Computed values

| Crystal | Symmetry | Case | Method | Result |
|---|---|---|---|---|
| WSe2 | - | primary Se recoil, 2H stacking, CN = 3 (W), 150-atom cell, 0 K, cell parameters from r2SCAN+rVV10, launched about 3° from a bond line but away from the bonded atom, 98° off the nearest bond, 133° to c, miss distance 2.3 Å from the Se atom 3.0 Å in front | r2SCAN molecular dynamics | maximum kinetic energy of any atom other than the PKA at a recoil energy of 6.91 eV 2.1 eV; maximum kinetic energy of any atom other than the PKA at a recoil energy of 8.29 eV 2.8 eV; maximum kinetic energy of any atom other than the PKA at a recoil energy of 9.95 eV 3.1 eV; maximum kinetic energy of any atom other than the PKA at a recoil energy of 10.9 eV 0.3 eV; maximum kinetic energy of any atom other than the PKA at a recoil energy of 11.9 eV 0.5 eV |
| BN | F-43m | primary B recoil, PKA bonded to 4 N, 184-atom supercell, T = 0 K, recoil about 3° off [111] and 3° from the direction to a bonded neighbor, impact parameter 0.1 Å with the N atom 1.6 Å ahead | r2SCAN molecular dynamics | maximum kinetic energy of any atom other than the PKA at a recoil energy of 11.9 eV 5.8 eV; maximum kinetic energy of any atom other than the PKA at a recoil energy of 17.2 eV 9.6 eV; maximum kinetic energy of any atom other than the PKA at a recoil energy of 24.8 eV 15.5 eV; maximum kinetic energy of any atom other than the PKA at a recoil energy of 29.7 eV 19.3 eV; maximum kinetic energy of any atom other than the PKA at a recoil energy of 35.7 eV 24.4 eV; maximum kinetic energy of any atom other than the PKA at a recoil energy of 39.1 eV 27.3 eV |